Simulation summary

Compound, Space group, System, Theory, Theoretical largest energy gap near the Fermi level [eV], Theoretical E_LUMO − E_HOMO [eV], Total spin magnetic moment of the cell [μ_B], Largest local magnetic moment (spin contribution) [μ_B]
NiTeO4, P21/c, "N substituting for O (next to 2 Ni and 1 Te), 1 in 24", HSE06 hybrid DFT, 2.393, 2.393, 1, 1.758